Calculated properties

With r2SCAN, we obtain for CuNbTe2 (P2_1/m) an E_f of -0.40 eV/atom. With SG4, we obtain for Ti3Zr2Hf2N7 (R3m) an E_f of -1.85 eV/atom. With HSE06, we obtain for SnSc2N (P6_3/mmc) (remark: doubtful: it includes the strain energy of another functional's geometry) an E_f of -1.37 eV/atom. With MACE-MPA-0 (machine-learned potential), we obtain for Sn3Ge5Te8 (Cm) (remark: doubtful: it includes the strain energy of another functional's geometry) an E_f of -0.15 eV/atom.